First-principles data

Task: estimate the r²SCAN result for ordered Cd0.8Hg0.2Te in Imm2 (uniaxial strain ε = +1% along [100]).
Answer: longest distance from Cd to its first shell of neighbours 2.846 Å and mean transverse strain -0.338 %

Q: What does PBEsol give for Cd3 Se2 Te1 in Cmc21 (under biaxial strain of -1% in the (010) plane)?
A: The longest distance from Cd to its first shell of neighbours is 2.788 Å and the strain normal to the (010) plane is 0.854 %.

Q: What does PBEsol give for Cd4SSeTe2 in Pm (-2.4% biaxial strain in the (001) plane)?
A: The longest distance from Cd to its first shell of neighbours is 2.790 Å and the strain normal to the (001) plane is 2.686 %.

Task: estimate the LDA result for Cd3ZnTe2Se2 in Cmm2 (-0.75% uniaxial strain along [010]).
Answer: longest distance from Cd to its first shell of neighbours 2.755 Å and mean transverse strain 0.266 %

Task: estimate the r²SCAN result for ordered Cd0.25Zn0.75S0.5Te0.5 in Cmm2 (under biaxial strain of -2% in the (010) plane).
Answer: longest distance from Cd to its first shell of neighbours 2.740 Å and strain normal to the (010) plane 1.653 %

Q: What does PBE+D3(BJ) give for Br2 Cd1 Ge1 O2 in Pmm2 (at p = 3 GPa)?
A: The longest distance from Cd to its first shell of neighbours is 2.191 Å and the change in volume is -6.188 %.

Q: What does PBEsol give for Ag5 Cd1 Sn2 in Pmm2 (uniaxial strain ε = +2% along [100])?
A: The longest distance from Cd to its first shell of neighbours is 3.106 Å and the mean transverse strain is -0.884 %.

Task: estimate the PBE result for Cd1 O6 Y2 Zr1 in P21/c (uniaxial strain ε = -3% along [100]).
Answer: longest distance from Cd to its first shell of neighbours 2.217 Å and mean transverse strain 0.729 %